Simulation summary

r2SCAN+rVV10 predicts that the reaction Si-H + H2 → Si-H + H2 of one molecule with one Si-H bond in hydrogenated amorphous silicon nitride (a-SiN:H, 20 at.% H, Si44N62H26 supercell) (at one 1.47 Å bond picked for a low product, with the attacked Si bonded to 1 H and 3 N, and the leaving H to 1 Si, at the transition state) (remark: the glass is a bond-switching model; other bonds change too) has a net charge on the attacked Si by Bader partitioning of 3.01 e, a Bader charge on the leaving H atom of -0.36 e, a QTAIM charge of the molecule's attacking H atom of -0.51 e and a Bader charge q(H) of the transferred atom of 0.08 e.

r2SCAN+rVV10 predicts that wurtzite GaN with 20.8% B on the cation sublattice (stress-free, one quasi-random Ga38B10N48 cell, uniform polarization reversal through the layered hexagonal structure) has a c-axis spontaneous polarization, half the polarization change on switching of 143.4 μC/cm², an average displacement of the anions with respect to the cations of 1.219 Å and an anion effective charge Z_eff averaged over its displacement of -2.95 e.

HSE06 ΔSCF on r2SCAN geometries predicts that an O atom (neighbours Zn at 1.85 Å (which has 3 O), Zn at 1.97 Å (5 O), In at 2.09 Å (5 O); 2.97 Å from the defect) at an O vacancy (charge +2; the missing O was bonded to 2 In, 1 Ga and 1 Zn; nearest metals Zn at 2.5 Å, In at 2.5 Å, Ga at 2.7 Å, In at 2.8 Å and Zn at 3.1 Å) in glassy InGaZnO4 (remark: not checked against measurements; a learned potential made the glass; without the cell's charged background, about 0.2 eV higher per unit of positive charge) has an O 1s chemical shift in binding energy, referenced to the average of all O sites in the defect-free film of -0.33 eV.

harmonic transition-state theory on RPBE//rev-vdW-DF2 predicts that the elementary step MoO2Cl2* → MoO2Cl* + Cl* on H-covered Mo(110) with 5.3 preadsorbed H atoms per nm² (1.12 nm² cell) (remark: may be too fast, as any rise to the separated fragments isn't counted) has a log10 of the probability of reaction per impinging gas molecule at 300 °C, provided the layer does not block it of 0.0.

scalar-relativistic CCSD(T) gives the argon–scandium neutral-atom pair in isolation (lowest electronic state found, relative to the separate atoms) (remark: not checked against measurements) a pair interaction energy at an interatomic distance of 1.1 Å of 63.08 eV, a pair interaction energy at an interatomic distance of 1.2 Å of 44.29 eV, a pair interaction energy at an interatomic distance of 1.3 Å of 31.36 eV, a pair interaction energy at an interatomic distance of 1.4 Å of 22.28 eV, a pair interaction energy at an interatomic distance of 1.5 Å of 15.79 eV and a pair interaction energy at an interatomic distance of 1.6 Å of 11.08 eV.

r2SCAN ΔSCF predicts that a Ti atom (bonded to 5 N at 2.07 to 2.20 Å and 1 O at 2.18 Å; in the electrode's outer plane) in a stack of TiN(001)–monoclinic ZrO2(010)–TiN(001) sandwich structure (remark: atoms' shifts narrowly missed their lab check; one small model of the interface; the stack has a lower, rebuilt form; the stack's own moments are left out) has a Ti 2p3/2 CEBE (zero at EF, scale calibrated to one measured line) of 455.33 eV and a Ti 2p CLS vs. mean BE inside the electrode of 0.21 eV.

HSE06 predicts that Sb_Ga in free-standing monolayer GaTe (remark: such values missed their lab check) has a transition level ε(1−/2−) measured from the VBM of 2.42 eV, a transition level ε(1−/2−) measured down from the CBM of -0.25 eV and a charge-state transition energy E(-1/-2) on the absolute vacuum scale of -3.31 eV.

PW6B95-D3(BJ)//ωB97X-D3(BJ) predicts that the gas-phase ligand exchange SiHCl3 + Al(N(CH3)2)3 → SiCl3N(CH3)2 + AlH(N(CH3)2)2 (remark: not checked against measurements) has an enthalpy of reaction at 298 K of 1.8 kJ/mol.

r2SCAN with HSE06 band edges predicts that Ru on Ge's site in α-quartz GeO2 [P3121] (in the growth that favours it most, with chemical potentials relative to the elements of 0 eV for Ru and -1.69 eV for Ge) (remark: not checked against measurements) has a formation energy in the +2 charge state with the Fermi level at the valence band maximum of -1.82 eV, a formation energy in the +1 charge state with the Fermi level at the valence band maximum of -0.14 eV, a formation energy in the 0 charge state with the Fermi level at the valence band maximum of 2.83 eV, a formation energy in the -1 charge state with the Fermi level at the valence band maximum of 7.63 eV, a formation energy in the -2 charge state with the Fermi level at the valence band maximum of 12.65 eV and a formation energy ΔEf with the Fermi level at the center of the bandgap of 2.60 eV.

HSE06 on r2SCAN geometries gives an O atom (bonded to 2 Ga and 1 Zn; 3.81 Å from the defect) at interstitial H (charge +1; as a hydroxyl; nearest metals Ga at 2.4 Å, In at 2.5 Å, Zn at 2.8 Å, Ga at 2.9 Å and In at 3.4 Å) in amorphous oxide with a metal composition of In:Ga:Zn = 2:2:1 (remark: such values missed their lab check; a learned potential made the glass) a ¹⁷O QCC (C_Q) of 5.22 MHz.

PBE0-D3(BJ)//ωB97X-D3(BJ) predicts that the SO2 + F⁺ + 2e⁻ channel in the electron ionization of gas-phase SO2F (remark: not checked against measurements) has a thermodynamic threshold energy at 0 K of 19.42 eV.

PBE0-D3(BJ)/SMD//B3LYP-D4 predicts that the aqueous cleavage of the Si-O bond of Si(OSiH3)2(SiH3)-OSiH3 (a cluster model of silicon's native oxide) by water (3 further explicit waters, in pure water, associative path) (remark: this method missed its lab check) has a G(reactant complex) − G(separated reactants) at 25 °C of 26.7 kJ/mol, a free energy of activation from the separated reactants to the first transition state at 25 °C (Si–O bond formation with 2 hydrogen transfers) of 91.2 kJ/mol, a G(adduct intermediate) − G(separated reactants) at 25 °C of 79.1 kJ/mol and a ΔG(separated reactants → product complex) at 25 °C of 29.4 kJ/mol.

optB88-vdW//r2SCAN+rVV10 gives the reaction Si2Cl6 → Si2Cl5* + Cl* at a full inhibitor layer of butanethiol (bound by BuSH → C4H9* + S* + ½ H2; 2.7 per nm²) on bare W(110) (1.48 nm² cell) (remark: not checked against measurements; an unconfirmed saddle) an ETS relative to the separated reactants of 0.02 eV, a barrier height measured from the adsorbed state of 0.88 eV and an inhibitor-induced shift in transition-state energy (inhibited minus uninhibited surface, each at its best site) of 0.53 eV.

optB86b-vdW on r2SCAN geometries gives cobalt hopping between interstitial positions in trigonal niobium subnitride (Nb2N) [#162] (remark: not checked against measurements; a lower path may be missing) a migration barrier within the (001) plane of 1.35 eV, an upper bound on the migration barrier for three-dimensional diffusion of 2.21 eV and a highest saddle-point energy along the Co diffusion path relative to bulk Co of 4.52 eV.

RPBE//rev-vdW-DF2 gives an adsorbed H atom on Ru(0001) in the presence of preadsorbed ethylcyclopentadienyl (1.9 nm⁻²) (1.59 nm² cell) (remark: the same calculation in rev-vdW-DF2 missed its lab check on clean surfaces) a formation energy w.r.t. H2 gas of -0.44 eV.

B2GP-PLYP-D3(BJ)//ωB97X-D3(BJ) gives formation of the C6H6⁺ fragment ion via e⁻ + Mo(C6H6) → Mo + C6H6⁺ + 2e⁻ in the gas phase (remark: not checked against measurements) a thermodynamic threshold energy at 0 K of 10.69 eV.

HSE06 ΔSCF on r2SCAN+rVV10 geometries gives a surface Hf atom (bonded to 4 O and 2 F, and to Cl of the adsorbate; 1.0 Å below the adsorbate-free surface's top heavy atom) beside intact adsorbed MoO2Cl2 on fluorinated monoclinic HfO2(001), with 7.6 bridging F per nm² (coverage 0.95 per nm²) (remark: its lab check passed, but had no case like this; one of several forms of this termination; the surface is metastable, as it has a lower form; partly dissociated, with a bond stretched by over 18%; less sure for a transition metal in a compound) a Hf 4f7/2 binding energy shift relative to the substrate peak of 0.64 eV.

r2SCAN+rVV10 predicts that the reaction Si-N + H2S → Si-SH + H-N of one molecule with one Si-N bond in hydrogenated amorphous silicon carbonitride (SiCN:H) with 39% H (modelled as Si36N22C28H54) (at one 1.75 Å bond picked as typical, with the attacked Si bonded to 1 N and 3 C, and the leaving N to 3 Si at angles of 119° and 143° to the bond) (remark: barely checked against measurements; the glass is a bond-switching model; probably about 0.2 eV too low, to judge by coupled cluster on molecules) has a TS energy (relative to the isolated molecule and bare glass) of 1.99 eV and a reaction barrier measured from the molecule's most stable state beside the bond of 2.21 eV.

r2SCAN on r2SCAN+rVV10 geometries gives a C atom (bonded to 3 H and Si; one of 3 alike) of intact adsorbed SiMe3(NMe2) on clean NiSi(010) (Pnma setting, b the shortest axis) (coverage 0.89 per nm²) (remark: the thin slab distorts; the surface is metastable, as it has a lower form) a Bader atomic charge q(C) in the electronic ground state of -0.82 e, a Q_Bader of C (final state, incl. core-hole charge) of -1.46 e, a number of electrons gained by the adsorbate on core-hole formation from Bader analysis, which overestimates the charge transfer of 0.36 and a spread of initial-state C 1s binding-energy shifts over like sites (maximum minus minimum) of 0.32 eV.

r2SCAN gives the fcc Ir(111)/Ir(111) interface with 3.5 × 10¹⁴ S atoms/cm² between the two sides (listed from the bottom up, close-packed rows parallel, the two leads twinned) (remark: an idealized interface) a net Bader charge of the S normalized to interface area of -0.8 e/nm².

optB88-vdW//r2SCAN+rVV10 predicts that the reaction Ru(PhEt)(Et-chd) → Ru(PhEt)* + Et-chd* (Ru(PhEt)(Et-chd) = (1-ethyl-1,4-cyclohexadiene)(ethylbenzene)ruthenium) at a full inhibitor layer of butanethiol (bound by BuSH → C4H9S* + ½ H2; 5.6 per nm²) on clean (100)-oriented TiN surface (1.78 nm² cell) (remark: not checked against measurements; from a constrained structure, not a true saddle; its electronic state is in doubt; the inhibitors move aside, over an unknown barrier; the reference layer relaxed to a lower form) has an ETS relative to the separated reactants of 7.88 eV, a barrier height measured from the adsorbed state of 8.60 eV and an inhibitor-induced shift in transition-state energy (inhibited minus uninhibited surface, each at its best site) of 7.90 eV.

r2SCAN+rVV10 gives the removal of one surface atom as ZnF2(g) on surface obtained from fluorinated wurtzite ZnO(0001) (bridging F density 5.6 nm⁻²) by substituting 2 F per O at a density of 3.7 O nm⁻² (1.08 nm² cell) (remark: not checked against measurements; an upper bound; the polar slab has an unscreened field) a minimum removal energy over the sites sampled, any ligands coming from the surface of 3.90 eV.

transition-state theory on r2SCAN+rVV10 predicts that the reaction C=C + H2O → C(OH)-CH of one molecule with one C=C bond in a-C:H with a hydrogen content of 36 at.% (simulation cell C96H54) (at one 1.34 Å bond picked as typical, with the attacked C bonded to 1 H and 2 C, and the double bond's other C to 3 C at angles of 117° and 126° to the bond) (remark: not checked against measurements; the glass is a bond-switching model; may be several orders of magnitude too high; no tunnelling or back reaction) has a log₁₀ k (k in s⁻¹, from the reactant complex, 25 °C) of -25.2 and a common logarithm of the rate per bond in s⁻¹ at sorption equilibrium with 1 bar of gas at 25 °C of -38.3.

r2SCAN gives interstitial F next to interstitial F in diamond-cubic Ge [Fd-3m] (at the measured lattice, charge 0, atom: Ge with 2 F at 1.94 to 2.15 Å and 3 Ge at 2.42 to 2.44 Å, 1.9 Å from the defect) a ground-state q_Bader(Ge) of 0.62 e and a shift in the QTAIM atomic charge of Ge from its value in the defect-free crystal of 0.62 e.

r2SCAN+rVV10//rev-vdW-DF2 gives cyclo[CCHCH(O)CHCHCH]_ad + O_ad → cyclo[CCCH(O)CHCHCH]_ad + OH_ad on the (211) surface of Rh (remark: not checked against measurements; the slab's lower magnetic state isn't used) a reaction energy for separately adsorbed reactants and products of -0.65 eV.

harmonic transition-state theory on r2SCAN+rVV10//rev-vdW-DF2 gives SiH3OC(CH3)(CHC(CH3)(O))(a) fragmentation to acac(a) + SiH3(a) on (011)-oriented, Si-terminated RhSi (MnP type, axes chosen so that b < a < c) (acac: acetylacetonate) (remark: the same calculation in rev-vdW-DF2 missed its lab check on barriers; a lower, chelated state may have been missed; DFT didn't follow the whole path) a log10 k_fwd (s⁻¹) at 200 °C of 5.0, a log10 k_fwd (s⁻¹) at 300 °C of 6.5 and a log10 k_fwd (s⁻¹) at 400 °C of 7.6.

PBEsol gives Ni vacancy in NiSi2 [Fm-3m] (remark: the same calculation in r2SCAN missed its lab check on diffusion in compounds) a migration energy ΔEm of 2.17 eV.

r2SCAN + one-dimensional multiphonon theory with HSE06 coupling gives a complex of hafnium substituting for silicon and a hydrogen interstitial defect in low quartz (silicon(IV) oxide) (net spin 1 μB at charge 0 and 0 μB at charge -1, in a metastable form at charge -1) (remark: one charge is never the lowest (negative U); one vibration describes it poorly; other routes probably dominate; depends on where the coupling is taken; such values missed their lab check badly, and real capture can be far faster) a hole capture cross-section σp at room temperature via direct multiphonon emission, defect charge q = -1 before capture of 2.1e-18 cm².

r2SCAN gives ruthenium at a substitutional site in tetragonal elemental tantalum (Ta) [#136] (the lowest of the inequivalent sites) a Bader charge on Ru of -1.72 e, a Ru magnetic moment of 0.0 μB, a relaxation volume of -5.3 Å^3 and a shortest Ru-Ta interatomic distance of 2.67 Å.

RPBE on r2SCAN+rVV10 geometries gives the short-circuited HfN(111)/Pca2_1-Hf0.5Zr0.5O2(001)/HfN(111) heterostructure with each electrode terminated by its Hf plane (8 cation planes thick, ordered alloy, rock-salt HfN strained to fit the film, abrupt single-domain model, polarization counted from cubic fluorite) (remark: the same calculation in HSE06 missed its lab check; the electrode is strained by up to 5.3%; the film became distorted at an interface) a Schottky barrier for electrons ΦBn (P away from the contact) of 0.75 eV, a Φn (P pointing toward the interface) of 0.46 eV, a Φp (P pointing away from the interface) of 3.38 eV and a φBp at the interface where P points from the film into the electrode of 3.67 eV.

r2SCAN+rVV10 predicts that the reaction Br* + H* → HBr(g) (recombinative desorption) at the two atoms of one dimer (Si-Br and Si-H) on otherwise H-covered Si(001) with a (2×1) reconstruction (2.36 nm² cell) has a R(Br-H) in the transition-state geometry, new bond of 1.45 Å, a TS bond length of the Si–H bond that is cleaved of 3.21 Å, a TS bond length of the Si–Br bond that is cleaved of 3.68 Å and a minimum possible magnitude of the imaginary frequency at the saddle point of 257 1/cm.

r2SCAN predicts that an In atom (bonded to 5 O; 3.56 Å from the defect) at an O vacancy (charge +2; the missing O was bonded to 3 In and 1 Ga; nearest metals In at 2.4 Å, In at 2.4 Å, In at 2.7 Å, Ga at 3.0 Å and Ga at 3.5 Å) in amorphous oxide of In and Ga in the atomic ratio 3:1 (remark: not checked against measurements; a learned potential made the glass; includes a lasting rearrangement of the glass; without the cell's charged background, about 0.2 eV higher per unit of positive charge; with the core hole its sign may differ) has an initial-state In 1s binding energy relative to the average for indium in the defect-free film of -0.14 eV and an In 1s BE shift (initial state only, same atom, defective minus pristine) of -0.04 eV.